## monoclinic gallia, interstitial hydrogen neighboring beryllium incorporated on the gallium sublattice, charge +1, spin 1/2, on the Ga site with 4 O at a mean 1.84 Å, about C1 symmetry, nucleus: Ga with 4 O at 1.83 to 1.87 Å, 3.23 Å from the atom with the most spin
r2SCAN on HSE06 geometries results
remark: the isotropic part lacks core polarization; in a test radical the isotropic part was over 25% off the all-electron value
isotropic ⁶⁹Ga hyperfine coupling a: -32.7 MHz
axial ⁶⁹Ga hyperfine coupling b (A∥ = a + 2b): 0.76 MHz

## wurtzite gallium(III) nitride, nitrogen vacancy neighboring manganese incorporated on the gallium sublattice, charge +2, spin 3/2, about Cs symmetry, nucleus: Ga with 3 N at 1.89 to 1.90 Å, 3.48 Å from the atom with the most spin, mean of 2 alike
PBEsol on HSE06 geometries results
remark: may be spin-contaminated; the isotropic part lacks core polarization
isotropic ⁶⁹Ga hyperfine coupling a: -29.2 MHz
axial ⁶⁹Ga hyperfine coupling b (A∥ = a + 2b): -6.36 MHz

## zinc-blende GaAs (space group F-43m), As on Ga's site next to Ga on As's site, charge -1, spin 1/2, about C3v symmetry, nucleus: Ga with 4 As at 2.44 to 2.46 Å, 2.46 Å from the atom with the most spin, mean of 6 alike
r2SCAN on HSE06 geometries results
remark: this charge is never the stable one; rough, as it's sensitive to the k-mesh; the isotropic part lacks core polarization; in a test radical the isotropic part was over 25% off the all-electron value
isotropic ⁶⁹Ga hyperfine coupling a: 39.0 MHz
axial ⁶⁹Ga hyperfine coupling b (A∥ = a + 2b): 2.71 MHz